Calculated properties

According to r²SCAN on HSE06 geometries, the Mg-Mg pair (Mg_Al–Mg_Al) in α-Al₂O₃ (R-3c, rhombohedral) (charge +1, spin 3/2, about C1 symmetry, nucleus: O with 3 Al at 1.86 to 2.19 Å and 1 Mg at 1.97 Å, 2.95 Å from the atom with the most spin) (remark: the ground state is unsure) has an e²qQ/h for ¹⁷O of -9.23 MHz and a Voronoi spin population of the atom of 0.536 electrons.